Calculated properties

| Formula | Symmetry | System | Functional | Remark | Result | experiment |
|---|---|---|---|---|---|---|
| YAu$_3$B$_2$ | P6/mmm, #191 | - | vdW-DF2 | - | electronic density of states near the Fermi level (within about 0.2 eV) 0.579 states/eV per atom | - |
| CeNiAl | P-62m | on the lattice of CeNiCd | HSE06 | doubtful: the average over energy may be far from the value at the Fermi level itself, and can even change the other way | electronic density of states near the Fermi level (within about 0.2 eV) 0.556 states/eV per atom | - |
| NiAgPt | Imma, #74 | P = 4.5 GPa | r2SCAN | - | electronic density of states near the Fermi level (within about 0.2 eV) 0.681 states/eV per atom; spin polarization ratio near the Fermi energy -62.21 %; largest local spin magnetic moment μ$_{spin}$ 0.830 Bohr magnetons | - |
| MnCu3Zn4 | P4/mmm | -1.5% biaxial strain in the (100) plane | PBEsol | - | electronic density of states near the Fermi level (within about 0.2 eV) 0.347 states/eV per atom; spin polarization ratio near the Fermi energy -21.30 %; largest local spin magnetic moment μ$_{spin}$ 2.653 Bohr magnetons; strain energy E$_s$ 3.458 meV/atom; mean in-plane stress σ$_∥$ (positive = tensile) -3.059 GPa | - |
| AlB2-type zirconium boride | - | under uniaxial strain of -1% in the [1$\bar{1}$00] direction | HSEsol | - | electronic density of states near the Fermi level (within about 0.2 eV) 0.080 states/eV per atom; strain energy E$_s$ 1.908 meV/atom; applied uniaxial stress (σ > 0 for tension) -6.150 GPa | - |
| titanium (Ti) | Pm$\bar{3}$n, #223 | - | HSE06 | - | electronic density of states near the Fermi level (within about 0.2 eV) 0.498 states/eV per atom; spin polarization ratio near the Fermi energy -54.32 %; shear modulus (VRH average) 29.72 GPa; E$_{Hill}$ 81.19 GPa; C11 198.2 GPa; C12 52.39 GPa | Ti (P63/mmc): Young's modulus 110 GPa (approximate); Ti (α (hcp), P63/mmc): shear modulus 45.6 GPa (293 K) |
| Mn2RuIn | F-43m | - | SOGGA | - | electronic density of states near the Fermi level (within about 0.2 eV) 0.780 states/eV per atom; mean magnitude of the group velocity on the Fermi surface 2.074 10⁵ m/s; spin polarization ratio near the Fermi energy 81.92 %; largest local spin magnetic moment μ$_{spin}$ 3.300 Bohr magnetons | - |
| La$_2$CuN$_3$ | Immm, #71 | ε$_{biax}$ = +1.2% in the (100) plane | HSE06 | - | electronic density of states near the Fermi level (within about 0.2 eV) 0.277 states/eV per atom; spin polarization ratio near the Fermi energy -56.84 %; largest local spin magnetic moment μ$_{spin}$ 0.087 Bohr magnetons; mean in-plane stress σ$_∥$ (positive = tensile) 3.690 GPa | - |
| W$_2$Si$_3$Ge | Amm2, #38 | - | AM05 | - | electronic density of states near the Fermi level (within about 0.2 eV) 0.105 states/eV per atom | - |
| MoPt$_3$ | Pm$\bar{3}$m, #221 | ε$_{biax}$ = +1.5% in the (001) plane | r2SCAN | - | electronic density of states near the Fermi level (within about 0.2 eV) 0.709 states/eV per atom; spin polarization ratio near the Fermi energy 70.37 %; largest local spin magnetic moment μ$_{spin}$ 1.703 Bohr magnetons; strain energy E$_s$ 6.480 meV/atom; mean in-plane stress σ$_∥$ (positive = tensile) 4.568 GPa | - |
| GeSi$_7$ | R$\bar{3}$m, #166 | ε$_{biax}$ = +1.6% in the (0001) plane | LDA | - | electronic density of states near the Fermi level (within about 0.2 eV) 0.452 states/eV per atom; strain energy E$_s$ 5.661 meV/atom; mean in-plane stress σ$_∥$ (positive = tensile) 2.534 GPa | - |
| Ti$_2$MoSi$_2$ | P4/mbm, #127 | lattice fixed to that of V$_2$MoSi$_2$ | M11-L | - | electronic density of states near the Fermi level (within about 0.2 eV) 0.391 states/eV per atom | - |
| MgTa2Pt4Zn | R-3m | - | r2SCAN | - | electronic density of states near the Fermi level (within about 0.2 eV) 0.590 states/eV per atom | - |
| Au$_2$CuTiTe$_4$ | I$\bar{4}$2m, #121 | - | r2SCAN | - | electronic density of states near the Fermi level (within about 0.2 eV) 0.696 states/eV per atom; shear modulus (VRH average) 4.97 GPa; E$_{Hill}$ 14.50 GPa; C11 62.60 GPa; C12 60.15 GPa; C13 53.54 GPa | - |
| Y3Tl | Pm-3m | -1.5% biaxial strain in the (111) plane | LDA | - | electronic density of states near the Fermi level (within about 0.2 eV) 1.451 states/eV per atom; mean magnitude of the group velocity on the Fermi surface 2.302 10⁵ m/s; strain energy E$_s$ 4.196 meV/atom; mean in-plane stress σ$_∥$ (positive = tensile) -1.814 GPa | - |
| Y$_2$WMoSi$_2$C | Cm, #8 | under uniaxial strain of -1% in the [001] direction | PBEsol | - | electronic density of states near the Fermi level (within about 0.2 eV) 0.264 states/eV per atom; strain energy E$_s$ 0.860 meV/atom; applied uniaxial stress (σ > 0 for tension) -1.564 GPa | - |
| Cd2SSe | Pmmn | - | LDA | doubtful | electronic density of states near the Fermi level (within about 0.2 eV) 0.265 states/eV per atom | - |
| Ta$_5$Mn$_4$Ir | P4/mmm, #123 | uniaxial [110] strain of +2.4%, laterally clamped | PBEsol | - | electronic density of states near the Fermi level (within about 0.2 eV) 0.673 states/eV per atom; strain energy E$_s$ 9.220 meV/atom; applied uniaxial stress (σ > 0 for tension) 8.288 GPa | - |
| Nb$_2$VCr$_2$N$_5$ | R3m, #160 | - | r2SCAN | - | electronic density of states near the Fermi level (within about 0.2 eV) 0.500 states/eV per atom; spin polarization ratio near the Fermi energy 40.84 %; largest local spin magnetic moment μ$_{spin}$ 2.760 Bohr magnetons | - |
| TiVFeCo | F$\bar{4}$3m, #216 | ε$_{biax}$ = +1.6% in the (001) plane | PBEsol | - | electronic density of states near the Fermi level (within about 0.2 eV) 0.976 states/eV per atom; mean magnitude of the group velocity on the Fermi surface 2.270 10⁵ m/s; spin polarization ratio near the Fermi energy 56.48 %; largest local spin magnetic moment μ$_{spin}$ 1.041 Bohr magnetons; strain energy E$_s$ 4.758 meV/atom; mean in-plane stress σ$_∥$ (positive = tensile) 4.333 GPa | - |
| Cd$_5$Cu | Cmmm, #65 | P = 2 GPa | PBEsol | - | electronic density of states near the Fermi level (within about 0.2 eV) 0.342 states/eV per atom | - |
| Ge$_3$Si$_4$C$_3$ | R3m, #160 | P = 3 GPa | r2SCAN | - | electronic density of states near the Fermi level (within about 0.2 eV) 0.137 states/eV per atom | - |
| TiAlMo$_5$ | Fmm2, #42 | P = 6 GPa | r2SCAN+rVV10 | - | electronic density of states near the Fermi level (within about 0.2 eV) 0.659 states/eV per atom | - |
| Rh$_3$ReAs$_4$ | Pm, #6 | ε$_{biax}$ = -1% in the (001) plane | MS-B86bl | - | electronic density of states near the Fermi level (within about 0.2 eV) 0.497 states/eV per atom | - |
| Sc$_2$SiSe | R$\bar{3}$m, #166 | under uniaxial strain of +3% in the [11$\bar{2}$0] direction | revTPSS | - | electronic density of states near the Fermi level (within about 0.2 eV) 0.234 states/eV per atom; mean magnitude of the group velocity on the Fermi surface 4.968 10⁵ m/s | - |
| VRh | P4/mmm | - | BEEF-vdW | - | electronic density of states near the Fermi level (within about 0.2 eV) 1.159 states/eV per atom; mean magnitude of the group velocity on the Fermi surface 4.184 10⁵ m/s | - |
| Pt2RuAl4 | R3m | on the lattice of Ni2RuAl4 | r2SCAN | doubtful: the average over energy may be far from the value at the Fermi level itself, and can even change the other way | electronic density of states near the Fermi level (within about 0.2 eV) 0.510 states/eV per atom | - |
| LuCoAl2 | Cmcm | - | r2SCAN-L | - | electronic density of states near the Fermi level (within about 0.2 eV) 0.651 states/eV per atom | - |
| antiperovskite Sc$_3$InN | - | - | vdW-DF-cx | - | electronic density of states near the Fermi level (within about 0.2 eV) 0.479 states/eV per atom | - |
| WTiS2Se2 | P-6m2 | +2.4% biaxial strain in the (0001) plane | rev-vdW-DF2 | doubtful: the average over energy may be far from the value at the Fermi level itself, and can even change the other way | electronic density of states near the Fermi level (within about 0.2 eV) 0.535 states/eV per atom | - |
| In$_2$Ga$_3$NSb$_4$ | R3m, #160 | - | r2SCAN | - | electronic density of states near the Fermi level (within about 0.2 eV) 0.180 states/eV per atom | - |
| UCoSn$_5$ | P4/mmm, #123 | - | HSE06 | - | electronic density of states near the Fermi level (within about 0.2 eV) 0.439 states/eV per atom; spin polarization ratio near the Fermi energy 26.65 %; largest local spin magnetic moment μ$_{spin}$ 2.185 Bohr magnetons | - |